When the reaction Si-N + HF → Si-F + H-N of one molecule with one Si-N bond in non-crystalline SiOCN with 11 atom % H (represented by Si40O40N18C10H14) (at one 1.72 Å bond picked as typical, with the attacked Si bonded to 2 O and 2 N, and the leaving N to 3 Si at angles of 118° and 118° to the bond, in the product) is calculated with r²SCAN+rVV10 (remark: the glass is a bond-switching model; the attacked bond doesn't fully break), the distance from the attacked Si to the leaving N is 1.90 Å, the distance from the attacked Si to the molecule's F is 1.67 Å, the distance from the molecule's F to the transferred H is 2.63 Å and the distance from the leaving N to the transferred H is 1.04 Å.
When the reaction Si-N + HBr → Si-Br + H-N of one molecule with one Si-N bond in hydrogenated amorphous silicon carbon nitride (SiCN:H) with 39 at.% H (model composition Si36N22C28H54) (at one 1.79 Å bond picked for a low product, with the attacked Si bonded to 4 N, and the leaving N to 3 Si at angles of 112° and 127° to the bond, with the molecule beside it, before it reacts) is calculated with r²SCAN+rVV10 (remark: the glass is a bond-switching model), the distance from the attacked Si to the leaving N is 1.79 Å, the distance from the attacked Si to the molecule's Br is 4.20 Å, the distance from the molecule's Br to the transferred H is 1.43 Å and the distance from the leaving N to the transferred H is 4.97 Å.